Computed values

optB86b-vdW gives the neutral Pd vacancy (site 4 of 5) in tetragonal Sn$_{3}$Pd$_{12}$Nb (P4/mmm, tetragonal) (relative to the pure elements, supercell of 32 atoms) (remark: doubtful: it includes the strain energy of another functional's geometry) a formation energy E$_{f}$ of 1.95 eV.